Calculated properties

Calculations on FeCo10Ni in Pmm2 (at 10 GPa) with GGA-PBEsol yield a density of states N(E) averaged over approximately EF ± 0.4 eV of 1.081 states/eV per atom, a spin polarization around the Fermi energy of -29.53 % and a maximum site-projected spin moment of 2.258 μB.
Calculations on SrAg2GeS2Se2 in P1 (P1-type order, 56% pairs of dissimilar atoms) with HSE06 yield a mean atomic volume of 24.5 Å³/atom.